Calculated properties

## Sc5Ir6Sn in C2/m, neutral Ir-on-Sc antisite (site 2 of 3), 24-atom cell
HSE06 results
density of states within about 0.4 eV of the Fermi level: 0.324 states/eV per atom

## HfTaS2Te2 in No. 156, neutral vacancy on the tellurium sublattice (V(Te)) (next to 3 Ta), 24 atoms/cell
r2SCAN+D3(BJ) results
density of states within about 0.4 eV of the Fermi level: 0.327 states/eV per atom

## (1 1 0) intermetallic Fe5GaAl4 surface in No. 123, 8.1 Å slab
MACE-MPA-0 (machine-learned potential) results
surface energy: 1.6 J/m2

## In3AsS3 in Cm, (010) surface, 10.1 Å film
LDA results
calculated band gap: 0.9 eV

## scandium bismuth sulfide ScBiS3 in No. 11, (1 0 0)-oriented surface, 18.3 Å slab
optB86b-vdW results
electron affinity: 6.0 eV

## CaGe2O5 in No. 2, zinc at the germanium position (Zn(Ge)) (site 3 of 3), substituted fraction x = 1/8
r2SCAN+D3(BJ) results
remark: doubtful: it includes the strain energy of another functional's geometry
substitution energy: 4.7 eV

## strontium sulfide SrS3, (100) thin film, t ≈ 13 Å, outermost S atoms replaced with O
HSE06 results
remark: doubtful: the cells may differ in a second way, such as a distortion that only some of them made, so their differences needn't come from the stated change
ionization energy: 5.3 eV

## palladium platinum selenide Pd3PtSe8 in No. 148
PBEsol results
transverse speed of sound in a polycrystal: 1.775 km/s
elastic Debye temperature: 222.3 K

## intermetallic Rh3Al4 in No. 166
r2SCAN+D3(BJ)-ATM results
formation energy: -1.0 eV/atom

## Rh3CuZn2, (010) film, about 13 Å thick ({110} on the underlying cubic axes)
r²SCAN results
density of states within about 0.2 eV of the Fermi level: 1.139 states/eV per atom

## (1 0 0) intermetallic Nb6WPt surface in No. 139, 4.6 Å slab
r²SCAN results
work function: 4.3 eV

## CdZn2HgSe4 in I-4
LDA results
hole mass (harmonic mean over directions): 0.134 m_e
shear modulus (Hill average): 18.43 GPa
Young's modulus (Hill average): 50.55 GPa
highest zone-centre vibration of the computed cell: 239.9 cm⁻¹
energy of mixing from CdHg3Se4 and CdZn3Se4 in the I-42m structure: -0.180 meV/atom
Poisson's ratio (Hill average): 0.371